Calculated properties

ωB97M-V/C-PCM//B3LYP-D4 gives the process HOCl + Ge(OH)(GeH3)3 → HCl + Ge(OH)(GeH3)2(OGeH3) in the aqueous phase (1 mol dm⁻³ in pure water, undissociated forms, no explicit solvent) (remark: checked against only a few measurements) a ΔG_rxn at 25 °C of -276.4 kJ/mol.
PBE0-D3(BJ)/SMD//B3LYP-D4 gives the aqueous reaction H2O2 + GeF2(OH)(OSiH3) → GeF2(OH)(OOH) + SiH3(OH) (undissociated molecules at 1 mol/L in pure water, no explicit solvent) (remark: checked against only a few measurements) a ΔG_rxn at 25 °C of 26.1 kJ/mol.
ωB97M-V/SMD//B3LYP-D4 gives the aqueous reaction H2O + Ti(OH)3(OTiF2(OH)) → TiF2(OH)2 + Ti(OH)4 (undissociated molecules at 1 mol/L in pure water, no explicit solvent) (remark: checked against only a few measurements) a ΔG_rxn at 25 °C of 10.7 kJ/mol and an electronic reaction energy of 45.4 kJ/mol.
ωB97M-V/C-PCM//B3LYP-D4 gives the process HCl + ZrF3(NH2) → NH3 + ZrF3Cl in the aqueous phase (1 mol dm⁻³ in pure water, undissociated forms, no explicit solvent) (remark: checked against only a few measurements) a ΔG_rxn at 25 °C of -81.5 kJ/mol.
ωB97M-V/SMD//B3LYP-D4 gives the process CH3C(O)OOH + GeH(GeH3)(SiH3)2 → CH3COOH + Ge(OH)(GeH3)(SiH3)2 in the aqueous phase (1 mol dm⁻³ in pure water, undissociated forms, no explicit solvent) (remark: checked against only a few measurements) a ΔG_rxn at 25 °C of -347.2 kJ/mol and an electronic reaction energy of -353.8 kJ/mol.
LC-ωPBE-D3(BJ)/SMD//B3LYP-D4 predicts that the reaction H2O2 + Sc(OH)2(OScF(OH)(H2O))(H2O) → ScF(OH)(OOH)(H2O) + Sc(OH)3(H2O) in water (1 mol dm⁻³ in pure water, undissociated forms, no explicit solvent) (remark: checked against only a few measurements) has a ΔG_rxn at 25 °C of 28.9 kJ/mol.
PBE0-D3(BJ)/SMD//B3LYP-D4 predicts that the reaction HF + Ga(OH)2(NHGaF(OH)(H2O))(H2O) → Ga(OH)2(NH2)(H2O) + GaF2(OH)(H2O) in water (1 mol dm⁻³ in pure water, undissociated forms, no explicit solvent) (remark: checked against only a few measurements; the continuum hydrates HF too weakly) has a ΔG_rxn at 25 °C of -31.8 kJ/mol.
DLPNO-CCSD(T)/CBS//B3LYP-D4 plus ωB97M-V/SMD solvation gives HCl + W(O)2(OH)(NHW(O)2(OH)) → W(O)2(OH)(NH2) + W(O)2Cl(OH) (in water) (1 mol dm⁻³ in pure water, undissociated forms, no explicit solvent) (remark: checked against only a few measurements) a ΔG_rxn at 25 °C of -65.1 kJ/mol.
PBE0-D3(BJ)/SMD//B3LYP-D4 predicts that the process HCl + Cd(OH)(TeH)(H2O)2 → CdCl(OH)(H2O)2 + TeH2 in the aqueous phase (1 mol dm⁻³ in pure water, undissociated forms, no explicit solvent) (remark: checked against only a few measurements) has a ΔG_rxn at 25 °C of -7.9 kJ/mol.
ωB97M-V/C-PCM//B3LYP-D4 predicts that HF + Al(NH2)2(NH3)(NHAl(NH2)2(NH3)) → AlF(NH2)2(NH3) + Al(NH2)3(NH3) (in water) (1 mol dm⁻³ in pure water, undissociated forms, no explicit solvent) (remark: checked against only a few measurements) has a ΔG_rxn at 25 °C of -116.4 kJ/mol.
LC-ωPBE-D3(BJ)/SMD//B3LYP-D4 gives the process HF + Zr(OH)(OSiH3)3 → SiH3(OH) + ZrF(OH)(OSiH3)2 in the aqueous phase (1 mol dm⁻³ in pure water, undissociated forms, no explicit solvent) (remark: checked against only a few measurements; the continuum hydrates HF too weakly) a ΔG_rxn at 25 °C of -36.5 kJ/mol.
ωB97M-V/SMD//B3LYP-D4 predicts that the reaction in water with reactants H3PO4 and Al(OH)2(PH2)(H2O) and products P(O)(OH)2(OAl(OH)2(H2O)) and PH3 (1 mol dm⁻³ in pure water, undissociated forms, no explicit solvent) (remark: checked against only a few measurements) has a ΔG_rxn at 25 °C of -132.4 kJ/mol and an electronic reaction energy of -139.7 kJ/mol.
r2SCAN-D4/SMD//B3LYP-D4 gives the process Br2 + Al(OH)2(PH2)(H2O) → PH2Br + AlBr(OH)2(H2O) in the aqueous phase (1 mol dm⁻³ in pure water, undissociated forms, no explicit solvent) (remark: checked against only a few measurements) a ΔG_rxn at 25 °C of -243.1 kJ/mol.
ωB97M-V/C-PCM//B3LYP-D4 gives the aqueous reaction HF + AlCl2(NH2)(H2O) → NH3 + AlFCl2(H2O) (undissociated molecules at 1 mol/L in pure water, no explicit solvent) (remark: checked against only a few measurements) a ΔG_rxn at 25 °C of -10.8 kJ/mol.
r2SCAN-D4/SMD//B3LYP-D4 gives the aqueous reaction HOCl + SiH(OH)(SiH3)2 → HCl + SiH(OH)(SiH3)(OSiH3) (undissociated molecules at 1 mol/L in pure water, no explicit solvent) (remark: checked against only a few measurements) a ΔG_rxn at 25 °C of -432.7 kJ/mol.
r2SCAN-D4/SMD//B3LYP-D4 predicts that the aqueous reaction H3PO4 + Ti(OH)3(OTiF2(OH)) → TiF2(OH)(OP(O)(OH)2) + Ti(OH)4 (undissociated molecules at 1 mol/L in pure water, no explicit solvent) (remark: checked against only a few measurements) has a ΔG_rxn at 25 °C of 14.8 kJ/mol.